Simulation summary

We ran DFT-PBEsol on a (100) slab of O₄TiV (P4̄2₁m, no. 113) (6.8 Å thick film) (remark: doubtful) and found that its density of electronic states g(E) within roughly 0.2 eV on either side of the Fermi level is 0.297 states/eV per atom and its DOS spin polarization near E_F is 70.83 %.

When Ag₃Zn (P6₃/mmc, no. 194) is calculated with WC, the density of electronic states g(E) within roughly 0.2 eV on either side of the Fermi level is 0.264 states/eV per atom.

When a (100) slab of As₂Ba₃La (Immm, no. 71) (7.0 Å thick film) is calculated with DFT (r2SCAN), the density of electronic states g(E) within roughly 0.2 eV on either side of the Fermi level is 0.748 states/eV per atom.

When a (001) slab of B20 GeMn (9.4 Å thick film) is calculated with rSCAN, the density of electronic states g(E) within roughly 0.2 eV on either side of the Fermi level is 0.505 states/eV per atom, the DOS spin polarization near E_F is -32.17 % and the maximum spin magnetic moment on a single atom is 3.309 μB.

When a (112̄0) slab of As₂LiSn₂ (R3̄m, no. 166) (8.0 Å thick film) is calculated with DFT (r2SCAN), the density of electronic states g(E) within roughly 0.2 eV on either side of the Fermi level is 0.257 states/eV per atom.

When a (100) surface slab of BiIn (around 12 Å in thickness) is calculated with DFT-PBEsol (remark: doubtful), the density of electronic states g(E) within roughly 0.2 eV on either side of the Fermi level is 0.573 states/eV per atom.

We ran DFT-PBEsol on a (001) slab of CrB-type CaSi (13.5 Å thick film) and found that its density of electronic states g(E) within roughly 0.2 eV on either side of the Fermi level is 0.257 states/eV per atom.

We ran DFT-PBEsol on a (100) slab of MoSi₂Ti (Pmn2₁, no. 31) (4.0 Å thick film) and found that its density of electronic states g(E) within roughly 0.2 eV on either side of the Fermi level is 0.881 states/eV per atom.

We ran DFT-PBE on a (112̄0) slab of AlN₂W (P3m1, no. 156) (4.5 Å thick film) and found that its density of electronic states g(E) within roughly 0.2 eV on either side of the Fermi level is 0.241 states/eV per atom.

When a (101̄0) slab of N₃NbZr₂ (P3̄m1, no. 164) (5.5 Å thick film) is calculated with DFT-PBEsol, the density of electronic states g(E) within roughly 0.2 eV on either side of the Fermi level is 0.657 states/eV per atom.

When a (001) surface slab of BCr (roughly 9 Å in thickness, outermost Cr sites occupied by Mo) is calculated with optB86b-vdW, the density of electronic states g(E) within roughly 0.2 eV on either side of the Fermi level is 0.771 states/eV per atom.

When a (100) slab of CoRuSi₂ (P2₁, no. 4) (9.1 Å thick film) is calculated with DFT (LDA), the density of electronic states g(E) within roughly 0.2 eV on either side of the Fermi level is 0.488 states/eV per atom.

When a (100) slab of CoFeNi (I4mm, no. 107) (6.1 Å thick film) is calculated with BLYP, the density of electronic states g(E) within roughly 0.2 eV on either side of the Fermi level is 0.995 states/eV per atom, the DOS spin polarization near E_F is -67.98 % and the maximum spin magnetic moment on a single atom is 2.949 μB.

We ran rev-vdW-DF2 on a sheet of BiCrS2Br2 (Pmm2) (1 layer) (remark: doubtful: differences from other cells or methods may come from unequal k-meshes, smearings or other settings) and found that its density of electronic states g(E) within roughly 0.2 eV on either side of the Fermi level is 0.224 states/eV per atom.

We ran rev-vdW-DF2 on a 2D slab of Se₄SnV (P2/m, no. 10) (2 monolayers) and found that its density of electronic states g(E) within roughly 0.2 eV on either side of the Fermi level is 0.443 states/eV per atom, its DOS spin polarization near E_F is 1.46 % and its maximum spin magnetic moment on a single atom is 0.363 μB.

We ran DFT-PBEsol on a (100) slab of Al₅Ni (C2/m, no. 12) (13.3 Å thick film) and found that its density of electronic states g(E) within roughly 0.2 eV on either side of the Fermi level is 0.445 states/eV per atom.

When the (11-20) surface of TiBi2AlO6 (R-3) (8.3 Å film) is calculated with DFT-PBE, the density of electronic states g(E) within roughly 0.2 eV on either side of the Fermi level is 0.158 states/eV per atom.

We ran DFT (r2SCAN) on a (100) slab of PdSi₂Ti (Pmn2₁, no. 31) (3.9 Å thick film) and found that its density of electronic states g(E) within roughly 0.2 eV on either side of the Fermi level is 0.622 states/eV per atom.

We ran DFT-PBE on a (010) slab of Ag₃H₄LiPd₂ (Amm2, no. 38) (6.9 Å thick film) and found that its density of electronic states g(E) within roughly 0.2 eV on either side of the Fermi level is 0.154 states/eV per atom.

We ran r²SCAN+rVV10 on a (101̄0) slab of β-Pt₂Si (11.2 Å thick film) and found that its density of electronic states g(E) within roughly 0.2 eV on either side of the Fermi level is 0.246 states/eV per atom.

When a (111) surface slab of ordered Mg₀.₂₅Cd₀.₇₅ (roughly 10 Å in thickness, outermost Cd sites occupied by Zn) is calculated with DFT-PBEsol (remark: doubtful), the density of electronic states g(E) within roughly 0.2 eV on either side of the Fermi level is 0.482 states/eV per atom.

We ran DFT (r2SCAN) on a (100) slab of Hf₄N₃ (I4/mmm, no. 139) (6.7 Å thick film) and found that its density of electronic states g(E) within roughly 0.2 eV on either side of the Fermi level is 0.515 states/eV per atom.

We ran DFT-PBEsol on a (010) slab of ordered Ta₀.₅Nb₀.₅As₀.₅P₀.₅ (Imm2, no. 44) (5.1 Å thick film) and found that its density of electronic states g(E) within roughly 0.2 eV on either side of the Fermi level is 0.951 states/eV per atom.

We ran DFT-PBEsol on a (112̄0) slab of AlCu (P6̄m2, no. 187) (7.0 Å thick film) and found that its density of electronic states g(E) within roughly 0.2 eV on either side of the Fermi level is 0.312 states/eV per atom.

We ran DFT-PBEsol on Al₄CuRh (I422, no. 97) and found that its density of electronic states g(E) within roughly 0.2 eV on either side of the Fermi level is 0.380 states/eV per atom.

We ran DFT-PBE on the (010) surface of CoNiGeSi (Pmc21) (17.3 Å film) and found that its density of electronic states g(E) within roughly 0.2 eV on either side of the Fermi level is 0.373 states/eV per atom.

When a (101̄0) slab of As₂MnNb (P3̄m1, no. 164) (12.4 Å thick film) is calculated with DFT-PBE, the density of electronic states g(E) within roughly 0.2 eV on either side of the Fermi level is 0.719 states/eV per atom, the DOS spin polarization near E_F is -23.21 % and the maximum spin magnetic moment on a single atom is 3.296 μB.

We ran DFT-PBEsol on a (010) slab of CoFe₃ (Cmmm, no. 65) (4.0 Å thick film) (remark: doubtful) and found that its density of electronic states g(E) within roughly 0.2 eV on either side of the Fermi level is 0.983 states/eV per atom.

We ran rSCAN on dhcp Co (P63/mmc) and found that its density of electronic states g(E) within roughly 0.2 eV on either side of the Fermi level is 0.689 states/eV per atom, its DOS spin polarization near E_F is -63.28 % and its maximum spin magnetic moment on a single atom is 1.899 μB. As measured, Co (phase not stated) has an ordered moment of 1.71 μB (for Co, spin moment, 3d plus 4s, neutron diffraction).

When MoNTi (Imma, no. 74) is calculated with DFT-PBEsol, the density of electronic states g(E) within roughly 0.2 eV on either side of the Fermi level is 0.600 states/eV per atom, the isotropic shear modulus μ (Hill approximation) is 113.4 GPa and the Hill-averaged Young's modulus is 292.8 GPa.

When a (100) slab of ordered W₀.₅Mo₀.₅ (Cmmm, no. 65) (7.9 Å thick film) is calculated with vdW-DF-cx, the density of electronic states g(E) within roughly 0.2 eV on either side of the Fermi level is 1.309 states/eV per atom.

When a (010) slab of Ge₂Ti (Immm, no. 71) (3.5 Å thick film) is calculated with DFT-PBE (remark: doubtful), the density of electronic states g(E) within roughly 0.2 eV on either side of the Fermi level is 0.229 states/eV per atom.